r²SCAN+rVV10 gives the band of the O-H stretch of weakly hydrogen-bonded OH bonded to Si (one mode per cell) at the reacting site after the step O-Hf(OMe)3* + H2S → O-Hf(OMe)2(SH)* + MeOH (earlier: Hf(OMe)4 monomer binds at O-H and loses OMe as MeOH) on hydroxylated (101) face of α-cristobalite SiO2 with 4.9 OH nm⁻² present as single silanols (1.6 nm² cell) (remark: not checked against measurements; the product may have lower forms) an IR intensity per cell from the dynamic dipole normal to the surface of 160 km/mol.